orthorhombic SrBi$_2$Ta$_2$O$_9$ (100) with a C15 HfMo$_2$ (100) overlayer by r²SCAN+rVV10 => shortest film–substrate distance 1.98 Å, interface dipole -1.97 eV